crystal, space group, method, result, measured
cementite-type triiron boride, -, r²SCAN, ρ_calc 7.47 g/cm³; formation energy with respect to competing phases 21 meV per atom; energy of cohesion 5.20 eV per atom; D(E_F) 0.42 per eV per atom, Fe3B (phase not stated): density = 7.383 g/cm³ (X-ray)
cubic Ti7AlN8, #225, r²SCAN, ρ_calc 5.26 g/cm³; formation energy with respect to competing phases 72 meV per atom; energy of cohesion 6.50 eV per atom; D(E_F) 0.42 per eV per atom, -
monoclinic Ag2TiO3 (silver titanate), #15, r2SCAN+rVV10, ρ_calc 6.67 g/cm³; formation energy with respect to competing phases 11 meV per atom; energy of cohesion 5.06 eV per atom, -
monoclinic RuPb2CaO6, #14, r²SCAN, ρ_calc 7.93 g/cm³; formation energy with respect to competing phases 31 meV per atom; energy of cohesion 4.71 eV per atom; D(E_F) 0.18 per eV per atom, -
orthorhombic Pd5Fe, #65, r²SCAN, ρ_calc 11.16 g/cm³; formation energy with respect to competing phases -4 meV per atom; energy of cohesion 4.33 eV per atom; D(E_F) 0.69 per eV per atom, -
orthorhombic AuMgCa, #62, r²SCAN, ρ_calc 6.15 g/cm³; formation energy with respect to competing phases -46 meV per atom; energy of cohesion 3.09 eV per atom; D(E_F) 0.47 per eV per atom, -
trigonal Nd3N2, #164, r²SCAN, ρ_calc 7.11 g/cm³; formation energy with respect to competing phases 10 meV per atom; D(E_F) 0.44 per eV per atom, -
orthorhombic MgSnN2 (magnesium tin nitride), #33, r2SCAN+rVV10, ρ_calc 5.13 g/cm³; formation energy with respect to competing phases -141 meV per atom; energy of cohesion 4.28 eV per atom, -